DFT results

At the rMS-RPBEl level, Co₂PtNi in I4/mmm (-3% biaxial (100) strain at constant perpendicular cell length) shows a total magnetic moment per atom of 1.18 μB per atom.

At the HSE06 hybrid DFT level, AgMn₂GaSe₄ in I4̄2m (in the unit cell of AgCd₂GaSe₄) shows a total magnetic moment per atom of 1.25 μB per atom.